{"formula": "TaMo3N4", "sg": "P-6m2, No. 187", "case": "Bi at the Ta position (Bi_Ta), 1 in 4", "xc": "DFT (PBEsol)", "energy of substitution [eV]": 7.64}
{"formula": "HfTi3Si8", "sg": "C2", "xc": "MS2", "average DOS within approximately ±0.4 eV of the Fermi level [states/eV per atom]": 0.269}
{"formula": "Ti2CN (10-10)", "sg": "R-3m, No. 166", "case": "3.5 Å film", "xc": "r²SCAN+rVV10", "remark": "doubtful: it includes the strain energy of another functional's geometry", "surface energy [J m-2]": 3.17}
{"formula": "Hf2S2SeTe", "sg": "P3m1", "case": "Sc substituting for Hf (3-fold site), 12.5% Sc", "xc": "r²SCAN+rVV10", "remark": "doubtful: the average over energy may be far from the value at the Fermi level itself, and can even change the other way", "average DOS within approximately ±0.4 eV of the Fermi level [states/eV per atom]": 0.102}